First-principles data

| crystal | space group | method | lifetime of electrons at 2 eV by G0W0 [fs] | inelastic mean free path of electrons at 2 eV by G0W0 [nm] | inelastic mean free path of electrons at 5 eV by G0W0 [nm] | lifetime of holes at 2 eV by G0W0 [fs] | inelastic mean free path of holes at 2 eV by G0W0 [nm] |
|---|---|---|---|---|---|---|---|
| Sc$_5$Ga$_2$Sb$_2$ (scandium gallium antimonide) | No. 64 | G0W0 from r2SCAN | 4.1 | 0.7 | 0.2 | 5.3 | 1.1 |
| B27 TiSi | - | G0W0 from r2SCAN | 6.1 | 1.1 | 0.5 | 7.6 | 2.1 |
| Zr3B4 | Immm | G0W0 from r2SCAN | 8.7 | 5.6 | 1.21 | 6.6 | 1.8 |
| Cu$_2$GeSe$_4$ | No. 121 | G0W0 from r2SCAN | 8.7 | 2.8 | 1.0 | 1.8 | 0.261 |